| Compound | Space group | Case | Method | Remark | Result | measured |
|---|---|---|---|---|---|---|
| hawleyite (CdS) | - | Ag interstitial defect (Ag_i) | DD-RSH-CAM + a hydrogenic model with r²SCAN's band mass | a lower state may be missing; less sure for a partly filled d or f shell; this method missed its lab check | transition level above valence band (+1/0) 2.65 eV; transition level below conduction band (+1/0) 0.03 eV | - |
| zincblende GaP | #216 | Sb on the Ga site (Sb_Ga), net spin 0 μB at charge +2 and 1 μB at charge +1 | DD-r²SCAN | - | transition level above valence band (+2/+1) 1.04 eV; transition level below conduction band (+2/+1) 1.32 eV | - |
| ordered AlSb0.75As0.25 | #215 | Sn on the Al site (Sn_Al), an ordered alloy | DD-RSH-CAM + a hydrogenic model with r²SCAN's band mass | spin-orbit coupling matters here, and is left out; this method missed its lab check | transition level above valence band (+1/0) 1.45 eV; transition level below conduction band (+1/0) 0.02 eV | - |
| rhombohedral TiBaO3 | - | Rh on the Ba site (Rh_Ba) | r²SCAN with HSE06 band edges | less sure for a partly filled d or f shell; a charge may not be stable; the host's gap is unsure | transition level above valence band (+1/0) 2.51 eV; transition level below conduction band (+1/0) 1.45 eV; transition level above valence band (0/-1) 2.71 eV; transition level below conduction band (0/-1) 1.25 eV | - |
| interstitial In in amorphous Ga2O3 | - | mean over cells' lowest sites | r²SCAN+rVV10 on r²SCAN geometries | not checked against measurements; a learned potential made the glass; charge or spin leaves the guest in some cells; a charge between them is left out, as it didn't stay on the guest | transition level above valence band (+3/+1) 1.86 eV | - |
| quartz (SiO2) | #154 | F–Mg defect pair (F_O–Mg_Si), in its lowest form at each charge | DD-r²SCAN | its two charges lie on unlike sites or axes; not checked against measurements | transition level above valence band (0/-1) 3.77 eV; pressure coefficient of the transition level's height above the valence band (0/-1) 17 meV/GPa; pressure coefficient of the transition level's depth below the conduction band (0/-1) 112 meV/GPa | - |
| adjacent Nb_Mo–O_Se complex in free-standing monolayer 2H-MoSe2 | - | - | r²SCAN+rVV10 with spin–orbit coupling | such values missed their lab check | transition level above valence band (+1/0) -0.33 eV; transition level below conduction band (+1/0) 1.79 eV; transition level relative to the vacuum level (+1/0) -5.81 eV; transition level above valence band (0/-1) 0.44 eV; transition level below conduction band (0/-1) 1.03 eV; transition level relative to the vacuum level (0/-1) -5.04 eV | - |
| H adatom defect in free-standing monolayer WSi2N4 | - | - | HSE06 | one charge is never the lowest in HSE06 (negative U); such values missed their lab check | transition level above valence band (+1/0) 1.54 eV; transition level below conduction band (+1/0) 1.10 eV; transition level relative to the vacuum level (+1/0) -3.94 eV; transition level above valence band (0/-1) 0.74 eV; transition level below conduction band (0/-1) 1.90 eV; transition level relative to the vacuum level (0/-1) -4.74 eV | - |
| zircon-type HfSiO4 | - | B–La defect pair (B_Si–La_Hf), in its lowest form at each charge | HSE06 | not checked against measurements | transition level above valence band (0/-1) 1.62 eV; pressure coefficient of the transition level's height above the valence band (0/-1) -9 meV/GPa; pressure coefficient of the transition level's depth below the conduction band (0/-1) 34 meV/GPa | - |
| Al7BN8 | #8 | Ni on the Al site (Ni_Al), an ordered alloy, on the 4b site with 4 N neighbours at a mean 1.90 Å | HSE06 | less sure for a partly filled d or f shell; the host's gap may be too narrow; this method missed its lab check | transition level above valence band (+2/0) 1.03 eV; transition level below conduction band (+2/0) 4.01 eV; transition level above valence band (0/-1) 1.84 eV; transition level below conduction band (0/-1) 3.21 eV; transition level above valence band (-1/-2) 3.98 eV; transition level below conduction band (-1/-2) 1.07 eV | - |
| luzonite-type Ga0.75Al0.25As | - | Cr on the Ga site (Cr_Ga), an ordered alloy | r²SCAN with HSE06 band edges | less sure for a partly filled d or f shell; a charge may not be stable; this method missed its lab check | transition level above valence band (-1/-2) 1.60 eV; transition level below conduction band (-1/-2) 0.07 eV | - |
| c-BN | - | Be–vacancy defect pair (Be_B–V_N), in its lowest form at each charge | DD-r²SCAN | not checked against measurements | transition level above valence band (+1/0) 1.57 eV; pressure coefficient of the transition level's height above the valence band (+1/0) -18 meV/GPa; pressure coefficient of the transition level's depth below the conduction band (+1/0) 22 meV/GPa | - |
| zincblende CdTe | #216 | Cr on the Cd site (Cr_Cd), net spin 4 μB at charge 0 and 5 μB at charge -1 | DD-r²SCAN | - | transition level above valence band (0/-1) 1.45 eV; transition level below conduction band (0/-1) 0.35 eV | CdTe (F-43m): defect level above the valence band 1.3 eV (for Cr, single acceptor (0/-)) |
| rutile SnO2 | P42/mnm | Ga on Sn's site next to In on Sn's site, in its lowest form at each charge | r²SCAN | the pair may not be bound; not checked against measurements | transition level above valence band (-1/-2) 0.54 eV; pressure coefficient of the transition level's height above the valence band (-1/-2) 4 meV/GPa; pressure coefficient of the transition level's depth below the conduction band (-1/-2) 49 meV/GPa | - |
| tetragonal TiSrO3 | #140 | Ir on the Ti site (Ir_Ti), net spin 1 μB at charge 0 and 0 μB at charge -1 | r²SCAN | depends on the cell's size; may include a distortion of the host itself; this method missed its lab check | transition level above valence band (0/-1) 1.26 eV; transition level below conduction band (0/-1) 1.04 eV | - |
| wurtzite AlN | - | Sc–Y defect pair (Sc_Al–Y_Al), in its lowest form at each charge | HSE06 | the pair may not be bound; not checked against measurements | transition level above valence band (+1/0) 0.10 eV; pressure coefficient of the transition level's height above the valence band (+1/0) 1 meV/GPa; pressure coefficient of the transition level's depth below the conduction band (+1/0) 42 meV/GPa | - |
| HfZrO4 | P-1 | Fe on Zr's site, an ordered alloy | DD-RSH-CAM | not converged with the cell's size; less sure for a partly filled d or f shell; a charge may not be stable; the carriers may be the host's own; this method missed its lab check | transition level above valence band (-2/-3) 6.45 eV; transition level below conduction band (-2/-3) 0.08 eV | - |
| wurtzite ZnO | #186 | N–vacancy defect pair (N_O–V_Zn), net spin 0 μB at charge +3 and 1 μB at charge +2, in a metastable form at charge +2 | HISS | it has rearranged away from the named sites; the same atoms are lower as another defect; one charge is never the lowest (negative U); this method missed its lab check | transition level above valence band (+3/+2) 1.72 eV; transition level below conduction band (+3/+2) 1.74 eV | - |
| alpha-AlF3 | R-3c | Bi on Al's site | DD-RSH-CAM | spin-orbit coupling matters here, and is left out; the carriers may be the host's own; a charge may not be stable; the host's gap may be too wide | transition level above valence band (+2/+1) 5.07 eV; transition level below conduction band (+2/+1) 10.46 eV | - |
| monoclinic HfO2 | P21/c | interstitial W, net spin 1 μB at charge +1 and 0 μB at charge 0 | r²SCAN | the spin is unsure; this method missed its lab check | transition level above valence band (+1/0) 3.65 eV; transition level below conduction band (+1/0) 0.94 eV | - |
| zinc-blende GaAs | F-43m | vacancy of Ga next to interstitial H, net spin 2 μB at charge 0 and 1 μB at charge -1 | HISS | the spin is unsure; this method missed its lab check | transition level above valence band (0/-1) 0.34 eV; transition level below conduction band (0/-1) 1.38 eV | - |
| wurtzite GaN | P63mc | As on N's site next to a vacancy of N, net spin 0 μB at charge +1 and 1 μB at charge 0, in a metastable form at charge +1 | HSE06 | - | transition level above valence band (+1/0) 2.63 eV; transition level below conduction band (+1/0) 0.59 eV | - |
| tetragonal PbTiO3 | P4mm | Er on Pb's site | DD-RSH-CAM | this method missed its lab check; 4f levels left out | transition level above valence band (+1/0) 2.91 eV; transition level below conduction band (+1/0) 0.95 eV | - |
| rhombohedral Bi2Te3 | R-3m | Re on Bi's site | r²SCAN+rVV10 with HSE06 band edges | spin-orbit coupling matters here, and is left out; less sure for a partly filled d or f shell; this method missed its lab check | transition level above valence band (+1/0) 0.71 eV; transition level below conduction band (+1/0) 0.14 eV | - |